DFT results

Cs1 Li1 Mg1 S2 (100) (I-4m2, No. 119) (6.2 Å thick film) was studied in PBEsol, where its electron affinity equals 2.80 eV.
Al2 In2 P1 Sb3 (010) (Cm, No. 8) (4.4 Å thick film) was studied in PBEsol, where its electron affinity equals 3.71 eV.